Relaxed structures from a DFT study of Mo substituting for Ni at the coincidence interface of NiAl(110) with O-terminated α-quartz SiO2(0001)

They can include metastable forms and reference structures, such as a clean host or a free molecule. Learned potentials proposed many of the starting structures, and made any amorphous part.

A periodic cell (Al92MoNi91O96Si40), relaxed in r2SCAN with the first 54 atoms held:
320
Lattice="8.5906 0 0 0 20.2483 0 -0.2055 -1.1179 22.9978" pbc="T T T"
Al 0.323 1.729 0.011
Al 5.979 9.548 0.025
Al 0.394 13.598 -0.001
Ni 4.376 11.595 0.145
Ni 4.623 15.631 0.084
Ni 7.573 15.771 0.084
Al 6.074 5.73 0.183
Ni 1.766 19.882 0.2
Ni 4.412 19.917 0.238
Ni 7.407 20.069 0.189
Ni 7.306 3.6 0.286
Ni 2.131 4.267 0.263
Ni 1.568 7.398 0.301
Ni 7.726 11.599 0.334
Ni 4.506 3.777 0.377
Ni 7.671 7.635 0.387
Ni 3.167 9.546 0.438
Ni 1.755 11.624 0.533
O 2.204 10.683 20.132
Si 1.721 12.199 20.113
Si 6.151 -0.818 20.418
Si 1.805 7.101 20.401
Si 5.924 9.851 20.381
Si 6.051 14.707 20.443
Si 1.688 17.089 20.406
Si 5.831 4.633 20.533
Si 1.35 2.234 20.606
O 5.475 0.411 21.19
O 1.165 8.38 21.202
O 6.087 8.532 21.294
O 2.344 15.921 21.348
O 1.01 3.581 21.419
O 5.422 11.062 21.354
O 6.557 13.489 21.383
O 5.229 15.69 21.448
O 6.41 18.176 21.432
O 2.326 6.003 21.451
Al 2.36 9.73 21.535
O 0.728 17.831 21.503
O 6.87 3.853 21.569
O 1.46 12.817 21.64
O 1.416 0.973 21.668
O 4.889 5.296 21.715
Al -0.101 4.444 22.546
Al 3.287 5 22.596
Al 5.874 12.322 22.563
Al 5.809 16.915 22.613
Al 5.644 0.659 22.918
Al 0.334 8.46 22.94
Al 3.006 16.685 22.894
Al 0.069 16.781 22.876
Al 2.833 0.674 22.972
Al 2.891 12.56 22.989
Ni 1.487 14.754 22.977
Ni 4.7 13.734 1.825
Ni 4.66 17.792 1.837
Ni 7.375 17.815 1.774
Ni 7.421 13.745 1.903
Al 3.173 15.746 1.941
Ni 1.735 17.77 1.903
Ni 7.421 1.647 2.005
Al 0.357 3.653 2.041
Ni 7.479 9.664 2.047
Al 0.326 15.736 1.968
Al 6.056 15.763 1.977
Al 0.268 19.824 2.046
Ni 1.716 1.558 2.066
Ni 4.568 1.612 2.078
Ni 4.493 5.673 2.058
Ni 7.557 5.654 2.058
Al 6.005 7.65 2.081
Al 3.195 7.737 2.057
Al 6.05 11.713 2.073
Ni 1.754 13.705 2.099
Al 3.123 19.817 2.122
Al 6.001 19.865 2.061
Al 3.112 3.591 2.248
Al 6.006 3.66 2.207
Ni 1.758 5.703 2.178
Ni 4.722 9.711 2.185
Al 3.27 11.692 2.247
Al 0.371 7.703 2.264
Ni 1.686 9.726 2.309
Al 0.275 11.723 2.323
Al 0.268 17.772 3.917
Al 3.184 17.775 3.94
Al 6.036 13.748 4.046
Ni 1.748 15.752 3.954
Ni 4.621 15.774 3.979
Ni 7.452 15.758 3.999
Al 6.035 17.793 3.962
Al 0.275 1.599 4.094
Al 3.136 1.58 4.138
Al 6.037 1.598 4.112
Ni 7.49 3.642 4.145
Al 0.311 5.646 4.141
Al 3.16 5.647 4.15
Al 6.029 5.635 4.103
Ni 7.437 7.649 4.094
Ni 4.609 7.655 4.078
Al 0.289 13.754 4.11
Al 3.218 13.753 4.077
Ni 1.683 19.812 4.074
Ni 4.598 19.807 4.063
Ni 7.456 19.812 4.062
Ni 1.685 3.616 4.181
Ni 4.582 3.607 4.165
Ni 1.787 7.688 4.173
Al 0.279 9.705 4.214
Al 3.214 9.7 4.191
Al 6.066 9.692 4.157
Ni 1.777 11.721 4.232
Ni 4.661 11.719 4.212
Ni 7.421 11.726 4.251
Ni 1.719 17.802 5.885
Al 0.353 15.76 6.041
Al 3.135 15.77 6.032
Al 6.029 15.774 6.045
Ni 4.567 17.807 5.999
Ni 7.488 17.766 5.981
Ni 4.605 1.601 6.142
Ni 4.585 5.586 6.133
Al 5.997 7.648 6.106
Al 0.316 7.685 6.146
Al 3.2 7.671 6.148
Ni 1.763 13.733 6.145
Al 0.291 19.812 6.11
Al 3.133 19.829 6.08
Al 6.031 19.812 6.079
Ni 1.676 1.585 6.187
Ni 7.477 1.573 6.185
Al 0.301 3.618 6.217
Al 3.12 3.6 6.172
Al 6.058 3.589 6.177
Ni 7.483 5.639 6.154
Ni 1.731 5.656 6.161
Ni 1.756 9.737 6.199
Ni 4.629 9.709 6.214
Ni 7.451 9.718 6.193
Al 0.299 11.75 6.238
Al 3.202 11.741 6.212
Al 6.04 11.77 6.244
Ni 4.607 13.767 6.154
Ni 7.461 13.773 6.178
Ni 4.481 15.819 8.03
Ni 7.588 15.78 8.029
Al 0.352 17.789 7.957
Al 3.078 17.813 7.959
Al 6.031 17.773 7.962
Al 3.149 1.577 8.11
Al 3.154 5.643 8.148
Al 6.035 5.557 8.104
Ni 1.809 7.7 8.114
Ni 4.548 19.792 8.059
Ni 7.467 19.801 8.13
Al 6.032 1.527 8.164
Al 0.286 1.576 8.247
Ni 4.529 3.601 8.158
Al 0.318 5.615 8.245
Ni 4.564 7.675 8.182
Al 3.179 9.707 8.186
Al 0.308 9.788 8.225
Al 6.032 9.81 8.203
Al 0.369 13.766 8.159
Al 3.207 13.758 8.197
Al 5.952 13.87 8.241
Ni 1.718 19.841 8.225
Ni 1.73 3.619 8.315
Ni 7.54 3.581 8.276
Mo 7.427 7.69 8.263
Ni 4.608 11.745 8.273
Ni 1.795 11.756 8.267
Ni 7.401 11.85 8.338
Ni 1.779 15.736 8.294
Ni 6.069 15.86 9.849
Ni 4.551 17.776 9.763
Ni 7.466 17.844 9.794
Ni 4.553 1.587 10.007
Ni 1.789 5.654 10.05
Ni 4.657 5.71 9.99
Ni 4.624 9.69 10.046
Ni 7.486 13.835 9.959
Ni 1.679 17.83 9.96
Ni 1.836 1.579 10.066
Al 5.964 3.601 10.088
Ni 0.406 7.648 10.102
Ni 1.739 9.732 10.072
Ni 1.791 13.695 10.12
Ni 7.376 1.653 10.152
Ni 7.351 5.632 10.194
Ni 7.42 9.659 10.186
Ni 5.924 19.742 10.177
Al 0.121 -0.381 10.35
Al 0.307 11.8 10.325
Al 0.238 15.891 10.318
Al 3.296 -0.494 10.442
Al 5.962 7.712 10.395
Al 3.234 11.659 10.358
Al 3.291 15.844 10.361
Al 3.246 3.667 10.508
Al 3.106 7.697 10.451
Al 6.012 11.807 10.525
Al 0.395 3.588 10.605
O 4.56 12.378 11.625
O 7.649 11.2 11.653
O 3.149 14.57 11.66
Al 6.005 17.531 11.664
O 0.183 15.355 12.019
Al 5.538 0.901 12.093
Al 1.363 18.375 12.185
O 0.313 -0.419 12.319
O 3.639 4.146 12.282
O 0.658 4.167 12.314
Al 5.272 5.381 12.307
O 7.085 5.564 12.315
Al 0.975 7.991 12.269
O 2.79 7.944 12.351
O 2.909 19.214 12.557
O 7.11 1.456 12.653
Si 3.937 13.538 12.655
O 4.607 17.179 12.684
O 7.225 17.392 12.904
O 0.463 9.386 13.134
O 4.456 1.724 13.175
Si 8.367 5.162 13.193
O 5.032 6.852 13.181
Si 8.155 10.693 13.166
Si 8.203 16.194 13.24
Si 8.277 0.661 13.39
Si 4.022 18.433 13.445
Si 4.011 3.18 13.538
O 5.123 14.294 13.481
Si 3.852 7.81 13.586
O 0.651 6.581 13.715
O 2.949 12.735 13.698
O 0.989 17.241 13.681
O 5.238 19.514 13.739
O 0.405 11.946 13.779
O 0.795 1.693 13.943
O 5.298 4.186 13.964
O 4.42 9.255 14.041
O 6.803 10.405 13.981
O 7.561 15.191 14.348
O 7.808 4.572 14.613
O 7.653 -0.164 14.66
O 2.923 3.094 14.724
Si 1.748 12.183 14.668
O 3.019 7.132 14.802
Si 6.085 14.604 14.766
O 3.298 17.926 14.809
Si 5.726 9.659 14.905
Si 6.158 -0.584 15.101
Si 1.818 17.384 15.135
Si 1.73 2.094 15.191
Si 6.329 4.401 15.24
Si 1.479 6.919 15.184
O 2.025 10.778 15.45
O 6.245 13.2 15.543
O 6.329 8.323 15.604
O 1.719 15.906 15.689
O 2.224 0.692 15.821
O 0.972 8.303 15.845
O 1.48 13.299 15.807
O 5.442 15.698 15.778
O 6.132 18.264 15.866
O 5.466 0.566 15.985
O 5.863 5.715 16.034
O 5.307 10.725 16.028
O 6.224 3.092 16.145
O 1.397 5.641 16.142
O 1.149 18.48 16.094
O 0.974 2.963 16.332
Si 1.553 9.672 16.552
Si 6.075 7.175 16.711
Si 5.738 12.142 16.657
Si 1.562 14.643 16.681
Si 5.754 16.962 16.745
Si 1.709 -0.437 16.857
Si 5.674 1.818 16.972
Si 1.231 4.352 17.117
O 2.843 9.279 17.434
O 4.403 12.651 17.395
O 0.364 10.256 17.484
O 0.196 14.778 17.535
O 4.25 2.196 17.639
O 7.403 7.069 17.635
O 4.771 7.508 17.592
O 2.872 14.718 17.618
O 4.404 17.211 17.612
O 0.462 0.121 17.692
O 6.942 11.953 17.695
O 7.056 16.727 17.677
O 2.983 -0.811 17.756
O 2.573 4.214 18.042
O -0.125 4.625 17.966
O 6.755 1.428 18.081
Si 3.866 8.55 18.442
Si 3.842 13.732 18.444
Si 8.057 11.137 18.512
Si 8.145 15.892 18.524
Si 3.872 18.39 18.6
Si 7.952 5.983 18.695
Si 8.043 0.758 18.765
Si 3.603 3.166 18.755
O 0.809 16.746 19.087
O 4.816 9.605 19.203
O 0.375 12.28 19.231
O 5.105 14.424 19.159
O 5.211 19.067 19.154
O 0.652 6.556 19.438
O 0.188 1.96 19.54
O 4.852 3.88 19.507
O 3.043 7.688 19.544
O 7.329 10.212 19.623
O 2.929 13.099 19.588
O 6.735 5.657 19.7
O 7.594 -0.4 19.787
O 2.774 2.315 19.845
O 7.419 15.312 19.832
O 2.962 17.909 19.837

A periodic cell (Al92MoNi91O96Si40), relaxed in r2SCAN with the first 54 atoms held:
320
Lattice="8.5906 0 0 0 20.2483 0 -0.2055 -1.1179 22.9978" pbc="T T T"
Al 0.323 1.729 0.011
Al 5.979 9.548 0.025
Al 0.394 13.598 -0.001
Ni 4.376 11.595 0.145
Ni 4.623 15.631 0.084
Ni 7.573 15.771 0.084
Al 6.074 5.73 0.183
Ni 1.766 19.882 0.2
Ni 4.412 19.917 0.238
Ni 7.407 20.069 0.189
Ni 7.306 3.6 0.286
Ni 2.131 4.267 0.263
Ni 1.568 7.398 0.301
Ni 7.726 11.599 0.334
Ni 4.506 3.777 0.377
Ni 7.671 7.635 0.387
Ni 3.167 9.546 0.438
Ni 1.755 11.624 0.533
O 2.204 10.683 20.132
Si 1.721 12.199 20.113
Si 6.151 -0.818 20.418
Si 1.805 7.101 20.401
Si 5.924 9.851 20.381
Si 6.051 14.707 20.443
Si 1.688 17.089 20.406
Si 5.831 4.633 20.533
Si 1.35 2.234 20.606
O 5.475 0.411 21.19
O 1.165 8.38 21.202
O 6.087 8.532 21.294
O 2.344 15.921 21.348
O 1.01 3.581 21.419
O 5.422 11.062 21.354
O 6.557 13.489 21.383
O 5.229 15.69 21.448
O 6.41 18.176 21.432
O 2.326 6.003 21.451
Al 2.36 9.73 21.535
O 0.728 17.831 21.503
O 6.87 3.853 21.569
O 1.46 12.817 21.64
O 1.416 0.973 21.668
O 4.889 5.296 21.715
Al -0.101 4.444 22.546
Al 3.287 5 22.596
Al 5.874 12.322 22.563
Al 5.809 16.915 22.613
Al 5.644 0.659 22.918
Al 0.334 8.46 22.94
Al 3.006 16.685 22.894
Al 0.069 16.781 22.876
Al 2.833 0.674 22.972
Al 2.891 12.56 22.989
Ni 1.487 14.754 22.977
Ni 4.697 13.737 1.827
Ni 4.659 17.793 1.836
Ni 7.376 17.815 1.771
Ni 7.426 13.741 1.92
Al 3.173 15.748 1.946
Ni 1.737 17.77 1.901
Ni 1.726 1.566 2.047
Ni 4.564 1.614 2.044
Ni 7.418 1.657 1.985
Al 0.365 3.667 2.015
Al 0.33 15.738 1.973
Al 6.057 15.764 1.98
Al 0.271 19.824 2.031
Al 6.001 19.865 2.045
Ni 4.498 5.681 2.07
Ni 7.555 5.66 2.068
Al 3.197 7.742 2.059
Al 6.008 7.657 2.086
Ni 7.48 9.669 2.057
Al 6.047 11.716 2.07
Ni 1.758 13.706 2.096
Al 3.122 19.813 2.11
Al 3.119 3.607 2.239
Al 5.999 3.675 2.193
Ni 1.766 5.71 2.183
Ni 4.722 9.714 2.189
Al 3.271 11.696 2.25
Al 0.373 7.71 2.267
Ni 1.692 9.734 2.315
Al 0.281 11.726 2.318
Al 0.283 17.779 3.92
Al 3.172 17.781 3.943
Al 0.275 1.611 4.037
Ni 1.752 15.758 3.974
Ni 4.615 15.787 3.988
Ni 7.462 15.766 4.003
Al 6.039 17.795 3.955
Ni 4.595 19.806 4.028
Ni 7.46 19.819 4.024
Al 3.155 1.597 4.093
Al 6.026 1.61 4.067
Ni 1.686 3.635 4.143
Ni 7.498 3.638 4.081
Al 0.318 5.663 4.144
Al 6.034 5.655 4.105
Ni 4.609 7.668 4.087
Ni 7.442 7.661 4.111
Al 0.296 13.764 4.112
Al 3.221 13.759 4.081
Al 6.032 13.764 4.051
Ni 1.69 19.827 4.051
Ni 4.587 3.636 4.15
Al 3.162 5.664 4.165
Ni 1.797 7.695 4.175
Al 0.285 9.714 4.219
Al 3.215 9.709 4.201
Al 6.068 9.704 4.164
Ni 1.775 11.723 4.231
Ni 4.665 11.729 4.22
Ni 7.423 11.762 4.223
Ni 1.724 17.843 5.936
Al 6.034 15.773 6.042
Ni 4.56 17.812 5.979
Ni 7.504 17.774 5.962
Al 3.155 19.848 6.046
Al 6.043 19.829 6.021
Ni 1.688 1.604 6.059
Ni 4.605 1.64 6.091
Ni 7.473 1.613 6.081
Al 3.123 3.64 6.146
Al 6.064 3.643 6.139
Ni 7.486 5.673 6.144
Al 6.032 7.68 6.136
Ni 1.77 13.732 6.128
Al 0.361 15.771 6.064
Al 3.134 15.782 6.057
Al 0.274 19.831 6.06
Al 0.303 3.654 6.168
Ni 4.608 5.641 6.155
Ni 1.714 5.677 6.195
Al 0.311 7.703 6.165
Al 3.195 7.688 6.161
Ni 1.745 9.74 6.218
Ni 4.636 9.711 6.223
Ni 7.465 9.718 6.187
Al 0.3 11.749 6.246
Al 3.206 11.741 6.219
Al 6.053 11.764 6.249
Ni 4.609 13.772 6.166
Ni 7.47 13.773 6.183
Al 6.039 17.787 7.882
Al 3.169 1.623 8.039
Ni 4.497 15.818 8.04
Ni 7.575 15.788 8.042
Al 0.338 17.811 7.985
Al 3.087 17.847 7.992
Ni 4.62 19.82 7.992
Ni 1.698 -0.383 8.087
Al 0.247 1.626 8.082
Al 6.044 1.582 8.062
Ni 4.56 3.651 8.118
Al 6.085 5.67 8.109
Ni 1.787 7.716 8.139
Ni 7.441 7.717 8.133
Ni 7.454 19.818 8.09
Ni 7.525 3.665 8.205
Al 0.284 5.716 8.227
Al 3.148 5.66 8.155
Ni 4.602 7.683 8.159
Al 0.292 9.727 8.211
Al 3.19 9.709 8.194
Al 6.068 9.734 8.18
Al 0.385 13.781 8.16
Al 3.208 13.768 8.207
Ni 1.71 3.643 8.257
Ni 4.626 11.735 8.27
Ni 1.798 11.761 8.266
Al 5.972 13.847 8.252
Ni 7.412 11.81 8.356
Ni 1.799 15.777 8.368
Ni 4.66 17.76 9.723
Ni 7.356 17.803 9.773
Ni 4.638 1.629 9.935
Ni 6.056 15.799 9.878
Ni 7.358 1.666 10.032
Ni 1.755 5.662 10.042
Ni 4.667 5.71 9.961
Ni 4.669 9.67 10.031
Ni 7.522 13.837 9.965
Ni 1.628 18.024 10.014
Mo 1.715 1.402 10.104
Al 5.991 3.632 10.058
Ni 0.322 7.652 10.062
Ni 7.443 9.625 10.104
Ni 1.733 9.729 10.059
Ni 1.799 13.699 10.128
Ni 5.94 -0.47 10.187
Ni 7.408 5.611 10.152
Al 6.078 7.679 10.228
Al 3.441 19.733 10.213
Al 0.316 11.775 10.332
Al 0.258 15.973 10.304
Al 3.135 7.683 10.418
Al 3.251 11.648 10.354
Al 3.299 15.905 10.408
Al 3.227 3.659 10.496
Al 8.392 -0.447 10.553
Al 6.04 11.771 10.563
Al 0.366 3.6 10.69
O 4.56 12.383 11.621
O 7.629 11.294 11.689
O 3.14 14.577 11.656
Al 5.966 17.603 11.716
Al 5.628 1.046 12.013
O 0.129 15.347 11.961
Al 0.934 8.012 12.221
O 3.672 4.165 12.264
Al 5.264 5.38 12.296
O 7.067 5.597 12.325
O 2.762 7.947 12.292
Al 1.36 18.452 12.293
O 0.655 4.216 12.377
O 0.151 -0.468 12.451
O 4.467 17.224 12.562
Si 3.929 13.539 12.651
O 7.039 1.494 12.921
O 7.127 17.294 12.968
O 2.733 19.189 13.043
O 4.396 1.7 13.06
O 0.469 9.426 13.084
Si 8.337 5.207 13.226
O 4.968 6.824 13.178
Si 8.147 10.723 13.172
Si 8.177 16.138 13.235
Si 4.019 3.157 13.504
Si 3.819 7.826 13.545
O 5.108 14.3 13.479
Si 8.209 0.636 13.555
Si 3.955 18.324 13.599
O 0.616 6.631 13.717
O 2.942 12.733 13.692
O 0.947 17.149 13.693
O 0.401 11.957 13.811
O 5.21 19.333 13.891
O 0.812 1.622 14.006
O 5.315 4.136 13.955
O 4.428 9.266 13.973
O 6.813 10.392 13.997
O 7.575 15.082 14.318
O 7.788 4.625 14.65
O 2.943 3.078 14.699
Si 1.756 12.173 14.677
O 7.624 -0.201 14.826
O 2.976 7.214 14.782
Si 6.087 14.565 14.763
Si 5.714 9.634 14.884
O 3.36 17.542 14.91
Si 6.114 -0.63 15.213
Si 1.762 2.089 15.216
Si 1.45 6.957 15.18
Si 1.784 17.301 15.151
Si 6.308 4.386 15.251
O 2.042 10.762 15.444
O 6.201 13.152 15.531
O 6.291 8.28 15.571
O 1.498 13.272 15.83
O 5.486 15.676 15.779
O 1.482 15.901 15.82
O 2.292 0.74 15.911
O 0.928 8.324 15.861
O 5.391 0.575 15.996
O 5.798 5.688 16.045
O 5.293 10.677 16.031
O 1.193 18.537 15.979
O 1.409 5.67 16.134
O 6.119 18.277 16.074
O 6.236 3.083 16.165
O 0.992 2.993 16.318
Si 1.55 9.677 16.557
Si 6.046 7.151 16.7
Si 5.721 12.098 16.658
Si 1.541 14.59 16.741
Si 1.761 -0.459 16.847
Si 5.78 16.891 16.813
Si 5.679 1.805 16.981
Si 1.245 4.376 17.106
O 2.834 9.27 17.44
O 4.395 12.599 17.418
O 0.375 10.278 17.491
O 7.384 7.048 17.613
O 4.762 7.506 17.599
O 2.914 14.706 17.579
O 4.274 2.195 17.675
O 6.934 11.934 17.69
O 0.234 14.618 17.692
O 7.123 16.608 17.662
O 4.465 17.075 17.748
O 3.042 19.315 17.687
O 0.54 0.055 17.751
O 6.801 1.373 18.036
O 2.586 4.227 18.035
O -0.108 4.634 17.964
Si 3.863 8.551 18.446
Si 3.854 13.717 18.437
Si 8.052 11.135 18.519
Si 8.183 15.818 18.568
Si 3.902 18.326 18.618
Si 7.952 5.986 18.687
Si 8.077 0.724 18.761
Si 3.604 3.176 18.759
O 0.838 16.716 19.082
O 4.812 9.608 19.206
O 5.128 14.395 19.152
O 5.217 19.062 19.157
O 0.357 12.268 19.263
O 0.648 6.576 19.43
O 0.192 1.949 19.537
O 4.849 3.891 19.512
O 3.049 7.691 19.557
O 7.329 10.199 19.622
O 2.912 13.117 19.578
O 6.744 5.654 19.703
O 7.601 -0.406 19.802
O 2.774 2.328 19.85
O 7.43 15.337 19.897
O 2.959 17.93 19.863

A periodic cell (Al92MoNi91O96Si40, net moment 1.4 μB), relaxed in r2SCAN with the first 54 atoms held:
320
Lattice="8.5906 0 0 0 20.2483 0 -0.2055 -1.1179 22.9978" pbc="T T T"
Al 0.323 1.729 0.011
Al 5.979 9.548 0.025
Al 0.394 13.598 -0.001
Ni 4.376 11.595 0.145
Ni 4.623 15.631 0.084
Ni 7.573 15.771 0.084
Al 6.074 5.73 0.183
Ni 1.766 19.882 0.2
Ni 4.412 19.917 0.238
Ni 7.407 20.069 0.189
Ni 7.306 3.6 0.286
Ni 2.131 4.267 0.263
Ni 1.568 7.398 0.301
Ni 7.726 11.599 0.334
Ni 4.506 3.777 0.377
Ni 7.671 7.635 0.387
Ni 3.167 9.546 0.438
Ni 1.755 11.624 0.533
O 2.204 10.683 20.132
Si 1.721 12.199 20.113
Si 6.151 -0.818 20.418
Si 1.805 7.101 20.401
Si 5.924 9.851 20.381
Si 6.051 14.707 20.443
Si 1.688 17.089 20.406
Si 5.831 4.633 20.533
Si 1.35 2.234 20.606
O 5.475 0.411 21.19
O 1.165 8.38 21.202
O 6.087 8.532 21.294
O 2.344 15.921 21.348
O 1.01 3.581 21.419
O 5.422 11.062 21.354
O 6.557 13.489 21.383
O 5.229 15.69 21.448
O 6.41 18.176 21.432
O 2.326 6.003 21.451
Al 2.36 9.73 21.535
O 0.728 17.831 21.503
O 6.87 3.853 21.569
O 1.46 12.817 21.64
O 1.416 0.973 21.668
O 4.889 5.296 21.715
Al -0.101 4.444 22.546
Al 3.287 5 22.596
Al 5.874 12.322 22.563
Al 5.809 16.915 22.613
Al 5.644 0.659 22.918
Al 0.334 8.46 22.94
Al 3.006 16.685 22.894
Al 0.069 16.781 22.876
Al 2.833 0.674 22.972
Al 2.891 12.56 22.989
Ni 1.487 14.754 22.977
Ni 4.695 13.735 1.826
Ni 4.658 17.793 1.836
Ni 7.373 17.818 1.771
Ni 7.423 13.742 1.917
Al 3.172 15.75 1.94
Ni 1.734 17.773 1.903
Ni 7.419 1.649 2.003
Al 0.356 3.659 2.035
Al 0.325 15.742 1.967
Al 6.055 15.766 1.974
Al 0.267 19.827 2.045
Ni 1.717 1.565 2.063
Ni 4.564 1.614 2.075
Ni 4.493 5.676 2.069
Ni 7.547 5.657 2.071
Al 3.194 7.737 2.056
Al 6.003 7.652 2.082
Ni 7.476 9.665 2.053
Al 6.045 11.715 2.061
Ni 1.752 13.712 2.093
Al 3.121 19.82 2.122
Al 5.998 19.868 2.06
Al 6 3.664 2.205
Ni 1.759 5.705 2.184
Ni 4.718 9.713 2.183
Al 3.265 11.694 2.245
Al 3.112 3.599 2.251
Al 0.366 7.701 2.265
Ni 1.686 9.724 2.305
Al 0.278 11.724 2.313
Al 0.266 17.78 3.917
Al 3.18 17.782 3.939
Al 6.03 13.76 4.043
Ni 1.744 15.759 3.951
Ni 4.617 15.781 3.978
Ni 7.451 15.767 3.994
Al 6.032 17.8 3.96
Al 0.272 1.604 4.089
Al 3.134 1.591 4.135
Al 6.029 1.606 4.109
Ni 7.487 3.632 4.121
Al 6.027 5.646 4.114
Al 0.304 5.655 4.148
Ni 4.598 7.661 4.081
Ni 7.432 7.66 4.104
Al 0.289 13.761 4.105
Al 3.211 13.757 4.07
Ni 1.681 19.823 4.076
Ni 4.594 19.814 4.063
Ni 7.453 19.822 4.061
Ni 1.673 3.623 4.175
Ni 4.584 3.621 4.168
Al 3.154 5.652 4.166
Ni 1.79 7.688 4.168
Al 0.283 9.707 4.203
Al 3.205 9.704 4.192
Al 6.056 9.697 4.15
Ni 1.765 11.724 4.225
Ni 4.661 11.728 4.199
Ni 7.415 11.753 4.21
Ni 1.716 17.808 5.888
Al 0.347 15.764 6.037
Al 3.132 15.775 6.027
Al 6.027 15.777 6.038
Ni 4.561 17.818 5.994
Ni 7.485 17.777 5.977
Ni 4.596 1.629 6.141
Al 6.012 7.663 6.128
Ni 7.458 9.698 6.142
Ni 1.76 13.736 6.137
Ni 4.597 13.769 6.132
Al 0.286 19.826 6.109
Al 3.129 19.842 6.08
Al 6.026 19.828 6.075
Ni 1.671 1.601 6.178
Ni 7.473 1.601 6.175
Al 0.29 3.644 6.213
Al 3.11 3.625 6.166
Al 6.058 3.621 6.178
Ni 4.59 5.618 6.153
Ni 1.702 5.682 6.18
Ni 7.479 5.679 6.166
Al 0.297 7.692 6.163
Al 3.178 7.678 6.162
Ni 1.733 9.72 6.21
Ni 4.62 9.704 6.207
Al 0.293 11.737 6.225
Al 3.188 11.733 6.196
Al 6.045 11.754 6.234
Ni 7.462 13.756 6.178
Al 6.025 17.779 7.949
Ni 4.479 15.821 8.02
Ni 7.581 15.782 8.023
Al 0.346 17.797 7.955
Al 3.074 17.822 7.958
Al 6.028 1.549 8.145
Al 3.14 1.594 8.105
Ni 4.523 3.613 8.143
Al 3.128 5.649 8.141
Al 6.063 5.624 8.115
Ni 7.392 7.685 8.131
Al 6.062 9.716 8.136
Ni 4.546 19.806 8.055
Ni 7.457 19.812 8.126
Ni 1.71 -0.394 8.221
Al 0.274 1.594 8.234
Al 0.267 5.714 8.235
Ni 1.763 7.702 8.17
Ni 4.582 7.654 8.155
Al 0.272 9.706 8.18
Al 3.195 9.692 8.185
Ni 4.592 11.723 8.231
Al 3.211 13.75 8.189
Al 0.359 13.761 8.152
Al 5.958 13.862 8.196
Ni 1.706 3.633 8.295
Ni 7.542 3.627 8.272
Ni 1.776 11.743 8.255
Ni 7.437 11.785 8.339
Ni 1.774 15.739 8.284
Ni 6.055 15.852 9.846
Ni 4.556 17.78 9.754
Ni 7.45 17.845 9.785
Ni 4.553 1.582 9.996
Ni 1.751 5.649 10.031
Ni 4.624 5.654 9.957
Ni 1.747 9.723 10.024
Ni 4.72 9.688 10.04
Ni 7.453 13.841 9.952
Ni 1.668 17.843 9.955
Ni 1.823 1.588 10.056
Ni 7.362 1.644 10.126
Al 5.959 3.596 10.072
Ni 0.247 7.695 10.114
Ni 1.788 13.751 10.094
Ni 7.399 5.578 10.151
Al 5.982 7.571 10.234
Ni 5.921 19.746 10.174
Al 0.111 -0.378 10.349
Al 3.18 11.638 10.338
Al 5.828 12.016 10.332
Al 0.226 15.896 10.313
Al 3.291 -0.492 10.437
Al 3.126 7.68 10.391
Mo 7.451 9.654 10.363
Al 0.347 11.905 10.369
Al 3.28 15.867 10.367
Al 3.229 3.651 10.507
Al 0.382 3.578 10.613
O 4.463 12.414 11.585
O 3.115 14.619 11.684
Al 5.999 17.534 11.66
O 8.025 11.125 11.77
O 0.18 15.375 12.016
Al 5.544 0.899 12.09
Al 1.361 18.384 12.186
O 0.308 -0.411 12.318
O 3.631 4.135 12.277
O 0.654 4.182 12.314
Al 5.261 5.364 12.29
O 7.07 5.56 12.305
O 2.79 7.914 12.258
Al 0.962 8.008 12.274
O 2.91 19.22 12.549
O 7.1 1.461 12.677
Si 3.904 13.566 12.656
O 4.607 17.184 12.686
O 7.228 17.412 12.893
O 4.435 1.709 13.153
Si 8.352 5.171 13.189
O 4.987 6.811 13.176
Si 8.2 16.211 13.237
O 0.677 9.359 13.316
Si 8.335 10.648 13.308
Si 8.276 0.665 13.396
Si 4.022 18.442 13.443
Si 4.009 3.167 13.531
Si 3.844 7.83 13.521
O 5.125 14.297 13.46
O 0.635 6.592 13.705
O 2.965 12.755 13.738
O 0.988 17.25 13.688
O 5.243 19.518 13.736
O 0.798 1.697 13.942
O 4.467 9.268 13.935
O 5.302 4.161 13.954
O 6.907 10.313 13.968
O 0.44 11.945 13.981
O 7.554 15.212 14.343
O 7.803 4.581 14.612
O 7.661 -0.166 14.666
O 2.933 3.085 14.726
Si 6.08 14.613 14.75
O 2.981 7.239 14.758
Si 1.829 12.186 14.774
O 3.296 17.941 14.807
Si 5.748 9.647 14.854
Si 6.163 -0.585 15.1
Si 1.822 17.387 15.14
Si 1.732 2.094 15.191
Si 6.324 4.39 15.234
Si 1.465 6.951 15.175
O 2.125 10.768 15.524
O 6.258 13.216 15.533
O 6.28 8.307 15.601
O 1.739 15.907 15.693
O 2.219 0.689 15.822
O 5.428 15.703 15.764
O 0.948 8.296 15.907
O 5.317 10.747 15.946
O 1.587 13.296 15.916
O 6.139 18.261 15.858
O 5.466 0.561 15.987
O 5.844 5.698 16.031
O 6.233 3.082 16.141
O 1.433 5.647 16.107
O 1.151 18.475 16.107
O 0.982 2.972 16.327
Si 1.568 9.662 16.588
Si 5.738 12.145 16.627
Si 6.055 7.157 16.707
Si 1.601 14.675 16.727
Si 5.748 16.961 16.736
Si 1.706 -0.435 16.863
Si 5.673 1.815 16.971
Si 1.248 4.369 17.095
O 4.4 12.666 17.362
O 2.839 9.245 17.478
O 0.374 10.277 17.491
O 0.216 14.794 17.549
O 4.25 2.2 17.634
O 7.389 7.065 17.625
O 4.763 7.473 17.612
O 4.401 17.224 17.601
O 0.457 0.125 17.691
O 6.925 11.936 17.684
O 2.901 14.78 17.673
O 7.045 16.717 17.672
O 2.978 -0.802 17.768
O -0.108 4.644 17.943
O 2.582 4.226 18.032
O 6.748 1.427 18.088
Si 3.854 13.73 18.441
Si 3.878 8.525 18.463
Si 8.052 11.145 18.514
Si 8.141 15.901 18.529
Si 3.872 18.393 18.599
Si 3.603 3.172 18.749
Si 7.955 5.988 18.685
Si 8.039 0.759 18.768
O 0.8 16.767 19.089
O 4.827 9.598 19.198
O 0.367 12.288 19.239
O 5.124 14.4 19.157
O 5.212 19.067 19.155
O 0.656 6.573 19.424
O 0.183 1.961 19.544
O 4.852 3.881 19.507
O 3.068 7.678 19.582
O 7.33 10.219 19.627
O 2.935 13.084 19.573
O 6.748 5.647 19.698
O 7.595 -0.401 19.79
O 2.769 2.321 19.837
O 7.418 15.323 19.84
O 2.967 17.903 19.837
